First-principles data

With r²SCAN+rVV10 on rescaled rev-vdW-DF2 geometries, we obtain for Rh_Ta defect at a depth of 3.7 Å in N-terminated ε-TaN(10-11) (remark: the same calculation in rev-vdW-DF2 missed its lab check on pure metals; metastable, as a structure with a displaced host atom lies lower) a substitution energy E_sub (Rh on the Ta site, elemental solid reference states) of 4.53 eV.
Calculations on Ir substituting for one Al atom at a depth of 5.3 Å in Al-terminated Al3Ta(110) with BEEF-vdW on rescaled rev-vdW-DF2 geometries (remark: the same calculation in rev-vdW-DF2 missed its lab check on pure metals) yield a substitution energy E_sub (Ir on the Al site, elemental solid reference states) of -0.15 eV.
Calculations on Ti substituting for Ta in amorphous Ta39Al14N47 (unweighted average over sites) with PBEsol on r²SCAN geometries (remark: not checked against measurements; a learned potential made the glass) yield a substitutional defect formation energy (bulk Ti and bulk Ta reservoirs) of -0.90 eV.
Calculations on Sb substituting for one Si atom at a depth of 4.6 Å in Si/Ti-terminated C54-TiSi2(131) (a < b < c setting) with rev-vdW-DF2 (remark: this method missed its lab check on pure metals) yield a Sb-on-Si defect formation energy E_f (chemical potentials: gas-phase SbH3 − 3/2 H2 for Sb, elemental solid for Si) of -0.41 eV.
Calculations on one Sc-for-Si substitution 4.4 Å deep in tetragonal MoSi2(112) with Si termination with rev-vdW-DF2 (remark: this method missed its lab check on pure metals) yield a substitution energy E_sub (Sc on the Si site, elemental solid reference states) of 0.79 eV.
With rev-vdW-DF2, we obtain for Ag substituting for one Sc atom at a depth of 2.6 Å in Sc-terminated ScSi(010) (unit-cell axes c < a < b) (remark: this method missed its lab check on pure metals) a substitution energy E_sub (Ag on the Sc site, elemental solid reference states) of 2.52 eV and a segregation energy relative to the equivalent site 4.8 Å below the surface (negative if this site is favored) of 0.00 eV.
With RPBE on rescaled rev-vdW-DF2 geometries, we obtain for substitutional Rh at a site 1.8 Å below the Ir(100) surface (remark: the same calculation in rev-vdW-DF2 missed its lab check on pure metals; the real surface reconstructs, unlike this one) a substitution energy E_sub (Rh on the Ir site, elemental solid reference states) of -0.05 eV and a segregation energy relative to the equivalent site 3.8 Å below the surface (negative if this site is favored) of 0.04 eV.
With r²SCAN+rVV10 on rescaled rev-vdW-DF2 geometries, we obtain for substitutional Zr at a site 4.1 Å below the Cu(111) surface (remark: the same calculation in rev-vdW-DF2 missed its lab check on pure metals) a substitution energy E_sub (Zr on the Cu site, elemental solid reference states) of 0.71 eV.
With BEEF-vdW on rescaled rev-vdW-DF2 geometries, we obtain for a single H-for-Al substitution 2.2 Å under the mixed Al–Rh termination of RhAl(110) (H off-centre in the vacancy, vacancy formation energy included) (remark: the same calculation in rev-vdW-DF2 missed its lab check on pure metals) a substitution energy of H for Al, H from gaseous ½ H2, Al returned to solid Al of 2.92 eV and a segregation energy relative to the equivalent site 4.3 Å below the surface (negative if this site is favored) of -0.01 eV.
Calculations on B substituting for W in amorphous W64B20N16 (unweighted average over sites) with RPBE on r²SCAN geometries (remark: not checked against measurements; a learned potential made the glass) yield a substitutional defect formation energy (bulk B and bulk W reservoirs) of 1.11 eV.
With rev-vdW-DF2, we obtain for F in place of one Al atom 5.7 Å below the Al-terminated NiAl(100) surface (F relaxes off the site) (remark: this method missed its lab check on pure metals; the clean slab may be magnetic) a ΔE for host + HF(g) → host with F replacing one Al + ½ H2(g) + Al(s) of 3.54 eV.
Calculations on Be substituting for W in amorphous W64B20N16 (unweighted average over sites) with RPBE on r²SCAN geometries (remark: not checked against measurements; a learned potential made the glass) yield a substitutional defect formation energy (bulk Be and bulk W reservoirs) of 0.46 eV.
With RPBE on r²SCAN geometries, we obtain for Si substituting for Mo in amorphous Mo2C (unweighted average over sites) (remark: not checked against measurements; a learned potential made the glass) a substitutional defect formation energy (bulk Si and bulk Mo reservoirs) of 0.09 eV.
With PBEsol on r²SCAN geometries, we obtain for Ge substituting for Ru in amorphous Ru70Ta30 (unweighted average over sites) (remark: not checked against measurements; a learned potential made the glass) a substitutional defect formation energy (bulk Ge and bulk Ru reservoirs) of -0.58 eV.
Calculations on a single Pt-for-Si substitution 5.0 Å under the mixed Si–Ti termination of TiSi(210) (lattice constants b < c < a) with rev-vdW-DF2 (remark: this method missed its lab check on pure metals) yield a substitution energy E_sub (Pt on the Si site, elemental solid reference states) of 0.48 eV.
With r2SCAN meta-GGA, we obtain for Re substituting for W in amorphous Ru46W28N26 (unweighted average over sites) (remark: not checked against measurements; a learned potential made the glass; only 2 sites gave a value) a substitutional defect formation energy (bulk Re and bulk W reservoirs) of 0.67 eV.
With rev-vdW-DF2, we obtain for Zn in place of one Ti atom 4.5 Å below the Ti(0001) surface (remark: this method missed its lab check on pure metals; magnetic, but relaxed without spin) a substitution energy E_sub (Zn on the Ti site, elemental solid reference states) of -0.42 eV.
Calculations on the Si-terminated ZrSi2(021) slab with one S atom substituted for Si in its uppermost atomic plane (unit-cell axes c < a < b) with BEEF-vdW on rescaled rev-vdW-DF2 geometries (remark: the same calculation in rev-vdW-DF2 missed its lab check on pure metals) yield a S-for-Si substitutional energy with μ(S) = E(H2S, gas) − E(H2, gas) and μ(Si) = E(solid Si) per atom of -1.64 eV and a segregation energy relative to the equivalent site 5.6 Å below the surface (negative if this site is favored) of -1.90 eV.
With r²SCAN+rVV10 on rescaled rev-vdW-DF2 geometries, we obtain for substitutional Co at a site 3.0 Å below the Ru(10-10) surface (remark: the same calculation in rev-vdW-DF2 missed its lab check on pure metals; its moment differs between functionals, so its structure may too; a lower magnetic state may have been missed) a substitution energy relative to bulk Ru and ferromagnetic bulk Co of 0.46 eV.
With RPBE on r²SCAN geometries, we obtain for Pt substituting for W in amorphous W64B20N16 (unweighted average over sites) (remark: not checked against measurements; a learned potential made the glass) a substitutional defect formation energy (bulk Pt and bulk W reservoirs) of 0.20 eV.
With rev-vdW-DF2, we obtain for substitutional Zn at the Si site 1.6 Å below the Ni/Si-terminated NiSi(010) surface (axis convention b < a < c) (remark: this method missed its lab check on pure metals) a substitution energy E_sub (Zn on the Si site, elemental solid reference states) of 0.86 eV and a segregation energy relative to the equivalent site 5.0 Å below the surface (negative if this site is favored) of 0.16 eV.
With BEEF-vdW on rescaled rev-vdW-DF2 geometries, we obtain for Hf substituting for one Ni atom 2.0 Å beneath the (111) surface of ferromagnetic Ni (remark: the same calculation in rev-vdW-DF2 missed its lab check on pure metals) a substitution energy ΔE_sub (Hf source: solid Hf, Ni sink: bulk ferromagnetic Ni) of -1.45 eV and a segregation energy relative to the equivalent site 4.0 Å below the surface (negative if this site is favored) of -0.30 eV.
Calculations on substitutional Ti at a site 2.5 Å below the Mo(111) surface with BEEF-vdW on rescaled rev-vdW-DF2 geometries (remark: the same calculation in rev-vdW-DF2 missed its lab check on pure metals) yield a substitution energy E_sub (Ti on the Mo site, elemental solid reference states) of -0.62 eV and a segregation energy relative to the equivalent site 5.2 Å below the surface (negative if this site is favored) of -0.06 eV.
Calculations on Ag substituting for Zr in amorphous ZrB2 (unweighted average over sites) with PBEsol on r²SCAN geometries (remark: not checked against measurements; a learned potential made the glass) yield a substitutional defect formation energy (bulk Ag and bulk Zr reservoirs) of 3.08 eV.
With r²SCAN+rVV10 on rescaled rev-vdW-DF2 geometries, we obtain for Cu in place of one Ti atom 4.2 Å below the TiN(100) surface (remark: the same calculation in rev-vdW-DF2 missed its lab check on pure metals) a substitution energy E_sub (Cu on the Ti site, elemental solid reference states) of 4.61 eV.
Calculations on Be substituting for W in amorphous W39Si23N38 (unweighted average over sites) with r2SCAN meta-GGA (remark: not checked against measurements; a learned potential made the glass; the glass settled further at some sites) yield a substitutional defect formation energy (bulk Be and bulk W reservoirs) of 0.06 eV.
With rev-vdW-DF2, we obtain for substitutional H at a site 1.5 Å below the W(100) surface (H off-centre in the vacancy, vacancy formation energy included) (remark: this method missed its lab check on pure metals; metastable, as a structure with a displaced host atom lies over 1 eV lower) a substitution energy of H for W, H from gaseous ½ H2, W returned to solid W of 2.05 eV and a segregation energy relative to the equivalent site 4.6 Å below the surface (negative if this site is favored) of -1.35 eV.
Calculations on P substituting for Ta in amorphous TaC (unweighted average over sites) with PBEsol on r²SCAN geometries (remark: not checked against measurements; a learned potential made the glass) yield a substitutional defect formation energy (bulk P and bulk Ta reservoirs) of 3.04 eV.
With BEEF-vdW on rescaled rev-vdW-DF2 geometries, we obtain for substitutional Ir at the Si site 3.0 Å below the Co/Si-terminated CoSi(100) surface (remark: the same calculation in rev-vdW-DF2 missed its lab check on pure metals; the clean slab may be magnetic) a substitution energy E_sub (Ir on the Si site, elemental solid reference states) of 2.42 eV.
Calculations on Zr in place of one Ti atom 3.8 Å below the Si/Ti-terminated Ti5Si3(0001) surface with BEEF-vdW on rescaled rev-vdW-DF2 geometries (remark: the same calculation in rev-vdW-DF2 missed its lab check on pure metals) yield a substitution energy E_sub (Zr on the Ti site, elemental solid reference states) of 0.71 eV.
With rev-vdW-DF2, we obtain for substitutional Mg at a lattice site 2.2 Å below the stepped Rh(211) surface (remark: this method missed its lab check on pure metals) a substitution energy E_sub (Mg on the Rh site, elemental solid reference states) of -1.03 eV and a segregation energy relative to the equivalent site 4.5 Å below the surface (negative if this site is favored) of -0.44 eV.
With BEEF-vdW on rescaled rev-vdW-DF2 geometries, we obtain for substitutional Zr at the Si site 3.8 Å below the Co/Si-terminated CoSi2(110) surface (remark: the same calculation in rev-vdW-DF2 missed its lab check on pure metals) a substitution energy E_sub (Zr on the Si site, elemental solid reference states) of 0.45 eV.